Calculated properties

orthorhombic Cr₂B₃ [Cmcm] was studied in r2SCAN, where its bulk modulus equals 213 GPa.
antifluorite Rb₂Se [Fm-3m] was studied in r2SCAN, where its net moment equals 0.00 μB per atom.
orthorhombic CrSCl [Pmmn] was studied in r2SCAN+rVV10, where its shear modulus equals 29 GPa and its Young's modulus equals 69 GPa.
Within r2SCAN, Sr2FeO4 [I4/mmm] is found to have a volume of 13.0 Å³ per atom.
orthorhombic KCuHfS₃ [Cmcm] was studied in r2SCAN, where its density equals 4.90 g/cm³, its energy above competing phases equals -74 meV/atom and its cohesive energy equals 4.81 eV/atom.
The (011) face of orthorhombic Sr₂GaSbS₅ [Pnma] was studied in r2SCAN+rVV10, where its surface energy equals 0.38 J/m².
Within r2SCAN, BaRu2O6 [P-31m] is found to have a volume of 14.9 Å³ per atom.
Within r2SCAN+U+rVV10, γ-FeO(OH) [Cmc2₁] is found to have a shear modulus of 51 GPa and a Young's modulus of 132 GPa.
Within r2SCAN, tetragonal Mg₃Ag₇Hg₂ [P4/mmm] is found to have an energy of formation of -0.09 eV per atom.
orthorhombic CsMgH₃ [Pmmn] was studied in r2SCAN, where its mean energy to give off all its H2 equals 1.13 eV per molecule and its mass that it can give off as H2 equals 1.89 %.
The (110) face of thortveitite-type In₂Ge₂O₇ was studied in r2SCAN, where its ionization potential equals 7.73 eV.
Ni3Zn22 [C2/m] was studied in r2SCAN, where its net moment equals 0.00 μB per atom.
The (110) surface of NiFe2O4 [P4122] was studied in r2SCAN+U (remark: may be polar), where its surface energy equals 1.64 J/m².
Within HSE06, defect chalcopyrite HgGa2Te4 [I-4] is found to have a theoretical least direct gap of 1.53 eV and a theoretical band gap with spin-orbit coupling of 1.22 eV.
Within HSE06, cubic Na₆BaI₈ [Fm-3m] is found to have a theoretical least direct gap of 4.64 eV.
Within HSE06, orthorhombic LiCaAs [Pnma] is found to have a theoretical band gap of 1.84 eV.
Within diffusion Monte Carlo on cohesion (with LDA's fixed nodes), orthorhombic BaAl₄S₇ [Pmn2₁] is found to have a cohesive energy by diffusion Monte Carlo of 4.67 eV per atom.
Within r2SCAN+rVV10, rhombohedral ordered Hg₀.₂Cd₀.₈Te [R3m] is found to have a shear modulus of 14 GPa and a Young's modulus of 37 GPa.
Within HSE06, half-Heusler ZrPdSn is found to have an energy of formation of -0.95 eV per atom.
rhombohedral Li₃P₁₁ [R3] was studied in r2SCAN+rVV10, where its shear modulus equals 6 GPa and its Young's modulus equals 15 GPa.
Within derived from the RPA on the volume (on r2SCAN's orbitals), orthorhombic Th₃Si₄ [Immm] is found to have a mass of Th per volume by the RPA of 7.37 g/cm³.
hexagonal LuFe₆Sn₆ [P6/mmm] was studied in r2SCAN, where its energy of formation equals -0.06 eV per atom.
The (102) face of tetragonal Ba₃Sn₂ [P4₃2₁2] was studied in r2SCAN, where its ionization potential equals 2.11 eV.
orthorhombic MnFeGa [Pnma] was studied in r2SCAN, where its bulk modulus equals 125 GPa.